Crystal & Symmetry & System & Method & Remark & Result \\
\hline
Co$_2$PBr & P$\bar{6}$m2 & biaxially strained by -1.5% in the (0001) plane & PBEsol & - & average volume per atom 13.7 Å³/atom \\
WTiO$_5$ & I4mm & - & B3LYP & - & calculated band gap 2.22 eV \\
In2TeSe & R3m & - & PBE+D3(BJ) & - & E$_{form}$ -0.36 eV per atom \\
Nb$_3$ZrSi$_2$Ge$_2$ & Pmm2 & - & PBEsol & - & a-axis length 3.604 Å; unit cell dimension b 7.686 Å; c 4.773 Å; calculated density 7.175 g/cm^3; average nearest-neighbor distance 2.632 Å; minimum distance from Nb to its nearest neighbors 2.613 Å \\
TiBiSc2O6 & R32 & - & PBE & - & largest local magnetic moment (spin contribution) 0.249 Bohr magnetons \\
Nb$_3$Ta$_2$C$_2$N$_3$ & Amm2 & biaxially strained by -1% in the (001) plane & r2SCAN & - & longest N bond length in the first coordination shell 2.286 Å; strain along the (001) plane normal 0.604 % \\
Mo$_2$WHf$_2$C$_5$ & R$\bar{3}$m & - & PET-OMat-S (machine-learned potential) & - & bulk elastic modulus 289 GPa \\
VMnBa$_2$Sb$_4$ & I$\bar{4}$m2 & - & PBEsol & not the ground state & density of states within about 0.2 eV of the Fermi energy 0.745 states/eV per atom; spin polarisation of the electronic states near the Fermi level -15.67 %; largest local magnetic moment (spin contribution) 3.165 Bohr magnetons \\
CuSbF$_4$ & Cmmm & under 12 GPa & PBEsol & doubtful & unit cell dimension b 6.300 Å; minimum distance from Cu to its nearest neighbors 1.918 Å \\
Ga$_3$InTeSe$_3$ & P3m1 & biaxially strained by -0.75% in the (0001) plane & r2SCAN+rVV10 & without LO-TO splitting & highest-frequency Γ mode without LO–TO splitting 300 cm-1 \\
PbFBr & P4/nmm & fixed PbFCl cell & HSE06@PBE & - & calculated direct band gap 3.382 eV \\
Ba2InTaO6 & P4/mmm & -0.5% biaxial strain in the (110) plane & PBEsol & doubtful & electron effective mass 0.44 m0 \\
SrZrTe6 & - & sheet, +2.4% biaxial strain in its plane & MACE-MPA-0 (machine-learned potential) & - & energy difference ΔE with respect to the unstrained lattice 11.41 meV/atom; average in-plane stress (tensile positive) 3.036 N/m \\
Ge3Sn3N8 & R-3m & - & PBEsol & - & hole effective mass m$_h$* harmonically averaged over directions 0.685 m0; arithmetic mean of the Voigt and Reuss shear moduli 129.9 GPa; VRH-averaged elastic modulus E 319.8 GPa; c$_{11}$ 385.3 GPa; c$_{12}$ 108.1 GPa \\
Al1 Ga1 In2 N4 & No. 8 & - & PBE & - & calculated band gap 0.73 eV \\
PtTiSe$_4$ & P$\bar{3}$m1 & - & r2SCAN+rVV10 & - & density of states within about 0.4 eV of the Fermi energy 0.263 states/eV per atom \\
Ti3O & P312 & - & PBE & doubtful: it includes the strain energy of another functional's geometry & E$_{form}$ -1.38 eV per atom \\
FeMn & P4/mmm & fixed MnGa cell & PBEsol & - & calculated band gap 0.00 eV \\
Zn$_4$Te$_2$SSe & C2 & chemically ordered, C2 & PBE+D4 & doubtful: it includes the strain energy of another functional's geometry & total energy with respect to the Amm2-ordered phase -2.572 meV/atom \\
InCuSn2 & P-6m2 & - & PET-OMat-S (machine-learned potential) & - & arithmetic mean of the Voigt and Reuss shear moduli 11.85 GPa; VRH-averaged elastic modulus E 33.16 GPa; c$_{11}$ 70.14 GPa; c$_{12}$ 50.30 GPa; c$_{13}$ 47.25 GPa; c$_{33}$ 65.71 GPa \\
NaRbO & P4/nmm & - & MACE-MPA-0 (machine-learned potential) & - & average volume per atom 23.0 Å³/atom \\
FeMgO$_3$ & R$\bar{3}$ & biaxially strained by -2% in the (0001) plane & PBE & - & net spin moment 0.40 Bohr magnetons per atom \\
Ni$_5$Fe$_3$Mn$_2$ & P2/m & biaxially strained by -3% in the (001) plane & PBE & - & density of states within about 0.2 eV of the Fermi energy 1.075 states/eV per atom; spin polarisation of the electronic states near the Fermi level 8.18 %; largest local magnetic moment (spin contribution) 2.648 Bohr magnetons; average in-plane normal stress (+ tensile, − compressive) -3.552 GPa \\
SrHfI2 & P-3m1 & - & SevenNet-l3i5 (machine-learned potential) & without LO-TO splitting & highest-frequency Γ mode without LO–TO splitting 144 cm-1 \\
AgCo & P$\bar{6}$m2 & - & PBEsol & - & density of states within about 0.2 eV of the Fermi energy 1.168 states/eV per atom; mean carrier speed at the Fermi energy 2.984 10⁵ m/s; spin polarisation of the electronic states near the Fermi level -73.92 %; largest local magnetic moment (spin contribution) 1.745 Bohr magnetons \\
LaSbO$_4$ & Cmc2$_1$ & - & PBE & - & E$_{form}$ -2.36 eV per atom \\
SnSSe & - & two-dimensional (2D) nanosheet & PBEsol & - & calculated band gap 0.91 eV \\
Co$_6$TaTi & P4/mmm & - & PET-OMat-S (machine-learned potential) & - & c$_{44}$ 158.5 GPa; polycrystalline Poisson's ratio ν (Hill average) 0.283; speed of sound (longitudinal, polycrystalline) 5.832 km s⁻¹; S-wave velocity of the polycrystalline material 3.206 km s⁻¹; Debye temperature Θ$_D$ from the average sound velocity 468.3 K \\
Al$_2$B$_4$N$_5$P & P3m1 & - & r2SCAN+rVV10 & - & density of states within about 0.4 eV of the Fermi energy 0.183 states/eV per atom \\
HfSnSi2O8 & I-4m2 & -0.5% uniaxial strain along [001] & PBEsol & - & mean transverse strain ε$_{trans}$ 0.162 % \\
GaRu & Pm$\bar{3}$m & fixed RuSi cell & SevenNet-l3i5 (machine-learned potential) & - & bulk elastic modulus 271 GPa \\
TaNb3Co8 & R3m & +2% biaxial strain in the (0001) plane, other dimensions held & PBE & - & average nearest-neighbor distance 2.519 Å; minimum distance from Ta to its nearest neighbors 2.805 Å; longest Ta bond length in the first coordination shell 2.983 Å \\